Calculated properties

| Formula | Symmetry | System | Theory | Remark | Result |
|---|---|---|---|---|---|
| CaCu2Sb2O4Se2 | C2/m | Bi substituting for Sb, 1 in 8 | rMS-RPBEl | - | average DOS within approximately ±0.4 eV of the Fermi level 0.351 states/eV per atom |
| Li4Sr2AsPH2 | Amm2 | - | DFT-PBEsol | - | direction-averaged hole mass m$_{h}$ (harmonic mean) 0.389 m_e; Voigt–Reuss–Hill shear modulus 32.06 GPa; aggregate Young's modulus Y (VRH) 76.45 GPa; maximum zone-centre vibrational frequency of the computational cell 1042 cm^-1; energy of mixing ΔE$_{mix}$ (reference states: Li$_{2}$SrAsH and Li$_{2}$SrPH, both in space group Cmcm) 1.448 meV per atom; Poisson's ratio ν$_{H}$ in the Hill approximation 0.192 |
| Ni$_{3}$Mn | P6$_{3}$/mmc | (0001) facet, 8.1 Å slab | rev-vdW-DF2 | - | average DOS within approximately ±0.2 eV of the Fermi level 1.286 states/eV per atom; spin polarisation in the vicinity of the Fermi level -38.45 %; highest spin magnetic moment among all atomic sites 3.574 Bohr magnetons |
| SnGeO3 | P21/c | sheet, 2 layers | HSEsol+SOC | - | electron affinity 3.45 eV |
| ordered AlAs$_{0.4}$Sb$_{0.6}$ | R3m | (11$\bar{2}$0) facet, 4.2 Å slab | hybrid DFT (HSE06) | - | specific surface energy 0.51 J/m2 |
| BaHSeI | Cmc2$_{1}$ | - | DFT-PBEsol | - | theoretical E$_{gap}$ 3.11 eV |
| Sc$_{6}$O$_{5}$ | C2/m | F dopant on an O site (FO) (site 3 of 3), sublattice concentration 1/15 | DFT (r2SCAN) | - | lattice constant a 5.485 Å; b lattice parameter 9.513 Å; c-axis length 5.452 Å; mean dopant–neighbour distance over the 6 closest atoms 2.350 Å; relative change in mean atomic volume 0.963 % |
| Cu$_{2}$Pt$_{9}$Ti | P4/mmm | neutral Cu-site vacancy (VCu), 48 atoms per supercell | DFT (r2SCAN) | - | average DOS within approximately ±0.4 eV of the Fermi level 0.844 states/eV per atom |
| CoTi$_{5}$ | P6$_{3}$/mmc | (10$\bar{1}$0) facet, 14.1 Å slab | DFT-PBEsol | - | specific surface energy 1.93 J/m2 |
| Cu$_{2}$MgBa | R$\bar{3}$m | Pb dopant on a Mg site (PbMg), sublattice concentration 1/8 | DFT-PBEsol | - | average DOS within approximately ±0.4 eV of the Fermi level 0.532 states/eV per atom |
| Co$_{5}$Ru$_{2}$ | - | (0001)-oriented film, ≈14-Å-thick layer, film plane {111} in the underlying cubic frame | DFT (LDA) | - | magnetization M 1.02 Bohr magnetons per atom |
| Y2FeIrGa4 | Amm2 | - | DFT-PBEsol | not the ground state | bulk modulus B$_{0}$ 107 GPa |
| Ga$_{2}$Pd$_{8}$Ge | Immm | (010) facet, 10.5 Å slab | r2SCAN+SOC | - | vacuum work function 4.81 eV |
| Ti$_{4}$N$_{3}$ | I4/mmm | neutral N-site vacancy (VN) (site 1 of 2), 35 atoms per supercell | N12 | - | average DOS within approximately ±0.4 eV of the Fermi level 0.639 states/eV per atom |
| NbTa$_{2}$TiC$_{4}$ | P4mm | (110) facet, 4.4 Å slab | hybrid DFT (HSE06) | doubtful: it includes the strain energy of another functional's geometry | specific surface energy 1.90 J/m2 |
| CaGe$_{2}$P$_{2}$ | C2/m | - | hybrid DFT (HSE06) | - | theoretical E$_{gap}$ 0.00 eV |